First-principles data

We ran detailed balance with unit sticking on rev-vdW-DF2 on AlH2Br adsorbed on Al-terminated D023-ZrAl3(110) (remark: this method missed its lab check on binding energies) and found that its log10 of the desorption rate constant in s⁻¹ (200 °C) is -5.5, its log10 of the desorption rate constant in s⁻¹ (300 °C) is -1.6 and its log10 of the desorption rate constant in s⁻¹ (400 °C) is 1.1.
When CH2CHCHCH2 on the Al-terminated (10-11) surface of Ni2Al3 is calculated with detailed balance with unit sticking on r²SCAN+rVV10//rev-vdW-DF2 (remark: the same calculation in rev-vdW-DF2 missed its lab check on binding energies), the log10 of the desorption rate constant in s⁻¹ (200 °C) is -11.0, the log10 of the desorption rate constant in s⁻¹ (300 °C) is -6.0 and the log10 of the desorption rate constant in s⁻¹ (400 °C) is -2.4.
We ran detailed balance with unit sticking on optB88-vdW//rev-vdW-DF2 on CpH adsorbed on Rh(100) (remark: the same calculation in rev-vdW-DF2 missed its lab check on binding energies) and found that its log10 of the desorption rate constant in s⁻¹ (200 °C) is -8.9, its log10 of the desorption rate constant in s⁻¹ (300 °C) is -4.2 and its log10 of the desorption rate constant in s⁻¹ (400 °C) is -1.0.
When AlCpI2 adsorbed on Al-terminated NiAl(100) is calculated with detailed balance with unit sticking on optB88-vdW//rev-vdW-DF2 (remark: the same calculation in rev-vdW-DF2 missed its lab check on binding energies; an adsorbate's ring lies on the surface, and has nearly left its metal), the log10 of the desorption rate constant in s⁻¹ (200 °C) is -19.4, the log10 of the desorption rate constant in s⁻¹ (300 °C) is -12.6 and the log10 of the desorption rate constant in s⁻¹ (400 °C) is -7.8.
We ran detailed balance with unit sticking on r²SCAN+rVV10//rev-vdW-DF2 on Al(N(CH3)2)2(acac) adsorbed on Al/Cu-terminated θ-CuAl2(101) (acac: acetylacetonate) (remark: the same calculation in rev-vdW-DF2 missed its lab check on binding energies) and found that its log10 of the desorption rate constant in s⁻¹ (200 °C) is -6.1, its log10 of the desorption rate constant in s⁻¹ (300 °C) is -1.5 and its log10 of the desorption rate constant in s⁻¹ (400 °C) is 1.6.
When SiH3I on Co/Si-terminated CoSi2(110) is calculated with detailed balance with unit sticking on optB88-vdW//rev-vdW-DF2 (remark: the same calculation in rev-vdW-DF2 missed its lab check on binding energies), the log10 of the desorption rate constant in s⁻¹ (200 °C) is 2.6, the log10 of the desorption rate constant in s⁻¹ (300 °C) is 5.0 and the log10 of the desorption rate constant in s⁻¹ (400 °C) is 6.6.
When C2H6 adsorbed on η2-CuAl(001) terminated by Al and Cu (axes b < c < a) is calculated with detailed balance with unit sticking on rev-vdW-DF2 (remark: this method missed its lab check on binding energies), the log10 of the desorption rate constant in s⁻¹ (200 °C) is 11.7, the log10 of the desorption rate constant in s⁻¹ (300 °C) is 11.9 and the log10 of the desorption rate constant in s⁻¹ (400 °C) is 12.1.
When RuCl3 on Al/Ru-terminated RuAl(110) is calculated with detailed balance with unit sticking on r²SCAN+rVV10//rev-vdW-DF2 (remark: the same calculation in rev-vdW-DF2 missed its lab check on binding energies; some starts fell apart, so it may be short-lived; the slab's lower magnetic state isn't used), the log10 of the desorption rate constant in s⁻¹ (200 °C) is -33.2, the log10 of the desorption rate constant in s⁻¹ (300 °C) is -24.1 and the log10 of the desorption rate constant in s⁻¹ (400 °C) is -17.8.
We ran detailed balance with unit sticking on r²SCAN+rVV10//rev-vdW-DF2 on NH3 adsorbed on Ir(100) (remark: the same calculation in rev-vdW-DF2 missed its lab check on binding energies) and found that its log10 of the desorption rate constant in s⁻¹ (200 °C) is -0.1, its log10 of the desorption rate constant in s⁻¹ (300 °C) is 2.5 and its log10 of the desorption rate constant in s⁻¹ (400 °C) is 4.3.
When atomic Br adsorbed on Sc/Si-terminated ScSi(010) (axes c < a < b) is calculated with detailed balance with unit sticking on optB88-vdW//rev-vdW-DF2 (remark: the same calculation in rev-vdW-DF2 missed its lab check on binding energies), the log10 of the desorption rate constant in s⁻¹ (200 °C) is -32.7, the log10 of the desorption rate constant in s⁻¹ (300 °C) is -24.6 and the log10 of the desorption rate constant in s⁻¹ (400 °C) is -18.9.
When HfCp2Cl2 adsorbed on Si-terminated HfSi(210) (axes b < c < a) is calculated with detailed balance with unit sticking on optB88-vdW//rev-vdW-DF2 (remark: the same calculation in rev-vdW-DF2 missed its lab check on binding energies), the log10 of the desorption rate constant in s⁻¹ (200 °C) is -3.2, the log10 of the desorption rate constant in s⁻¹ (300 °C) is 0.4 and the log10 of the desorption rate constant in s⁻¹ (400 °C) is 3.0.
We ran detailed balance with unit sticking on rev-vdW-DF2 on CH2CHCHCH2 on Si-terminated hexagonal MoSi2(10-11) (remark: this method missed its lab check on binding energies) and found that its log10 of the desorption rate constant in s⁻¹ (200 °C) is 2.4, its log10 of the desorption rate constant in s⁻¹ (300 °C) is 5.1 and its log10 of the desorption rate constant in s⁻¹ (400 °C) is 7.0.